Simulation summary

Crystal	System	Method	Remark	Result
substrate-free HfO2 film with a thickness of 8 cation layers, cut parallel to the (110) plane of the polar Pca21 crystal	polar axis c, with 3 HF taken up on each face per 36 Å² cell	PBEsol on r2SCAN+rVV10 geometries	not checked against measurements	surface energy (mean of both faces, relative to the crystal and free HF at 0 K) -0.98 J/m²; energy relative to the bulk monoclinic (P21/c) phase and free HF at 0 K -220.1 meV per cation; energy of the crystal that it was cut from relative to the bulk monoclinic (P21/c) phase 60.0 meV per cation; energy change from the bare film (per HF taken up, negative if favorable) -2.024 eV
free-standing (010) slab of antipolar orthorhombic (Pbca) ZrO2 with 6 cation layers	indexed on a 10.1 × 5.3 × 5.1 Å cell, with 2 × (O replaced by NH) on each face per 51 Å² cell	r2SCAN+rVV10	not checked against measurements	surface energy (mean of both faces, relative to the crystal and free NH3 and H2O at 0 K) 2.63 J/m²; energy relative to the bulk monoclinic (P21/c) phase and free NH3 and H2O at 0 K 721.9 meV per cation; energy of the crystal that it was cut from relative to the bulk monoclinic (P21/c) phase 21.0 meV per cation; energy change from the bare film (per O replaced by NH, taking up NH3 and giving off H2O, negative if favorable) 1.049 eV
free-standing (100) slab of monoclinic (P21/c) Hf0.5Zr0.5O2 with 6 cation layers	Hf and Zr in alternate planes, at +3% biaxial strain, bare	PBEsol on r2SCAN+rVV10 geometries	not checked against measurements	surface energy (mean of both faces, relative to the equally strained crystal) 1.58 J/m²; energy relative to the bulk monoclinic (P21/c) phase without strain 553.7 meV per cation; energy of the equally strained crystal that it was cut from relative to the bulk monoclinic (P21/c) phase without strain 73.9 meV per cation; magnitude of the difference between its faces' vacuum levels 0.00 eV